| Formula | Symmetry | System | Method | Relative enthalpy ΔH vs. the P3m1 polymorph [meV per atom] |
|---|---|---|---|---|
| CuAsO2 | Immm | pressure: 4 GPa | GGA-PBE | -93.47 |